First-principles data

CoZr2Se4 (C2/m); r²SCAN; E_form -1.27 eV/atom
AgZn6Ga6 (Immm, No. 71); r²SCAN; E_form 0.11 eV/atom